Formula, Space group, Case, Method, Result
CoPtPdNi, Pmmm, -, PET-OMat-S (machine-learned potential), bulk modulus 176 GPa
Si2CO6, C2, -, optB88-vdW, volume 10 Å³ per atom
Eu2CrMnBi4, Imm2, -, DFT (PBEsol), largest atomic spin magnetic moment 6.724 μB
NbSSe, -, "freestanding sheet, biaxially strained in plane by +2%", DFT (r2SCAN), "near-Fermi-level density of states (DOS, window half-width ≈ 0.2 eV) 0.986 states/eV per atom; E_strain 10.80 meV per atom; average in-plane stress (tensile positive) 2.586 N/m"